Calculated properties

ordered In0.5Ga0.5P0.25Sb0.75 (No. 156) (-0.8% strain applied along the [0001] axis) was studied in r²SCAN, where its lowest optical-branch frequency at the BZ center (negative for an imaginary mode) equals 28.18 cm⁻¹.
Within PET-OMat-S (machine-learned potential), B5N2P2As (R3m) is found to have a lowest optical-branch frequency at the BZ center (negative for an imaginary mode) of 129.8 cm⁻¹.
Within r²SCAN, delta-Al3Ni2 (P-3m1) (-3% uniaxial strain along [11-20], other dimensions held) is found to have a lowest optical-branch frequency at the BZ center (negative for an imaginary mode) of 215.4 cm⁻¹.
the Fe-Pt-Ni compound FePt2Ni (No. 123) (+0.5% (001) biaxial strain) was studied in GGA-PBEsol, where its lowest optical-branch frequency at the BZ center (negative for an imaginary mode) equals 105.0 cm⁻¹.